Simulation summary

DFT (PBEsol) predicts that FePd3Cu (Cmcm) has a K0 of 194 GPa.